BaCuSn3 (I4mm)
functional: r2SCAN+rVV10
ΔE vs. competing phases: -17 meV atom⁻¹
density of states at the Fermi level: 0.24 per eV per atom